DFT results

Calculations on a neutral vacancy on the zirconium sublattice (site 2 of 3) in rhombohedral S8Zr5 (R-3m, #166) (in the zirconium-rich limit, using a cell of 26 atoms) with SG4 (remark: doubtful: it includes the strain energy of another functional's geometry) yield a formation energy of 2.98 eV.

Calculations on the (1 0 0) surface of tetragonal FeNiPd (I4mm, #107) (5.2 Å thin film) with PET-OMat-S (machine-learned potential) yield a surface energy of 1.93 J/m2.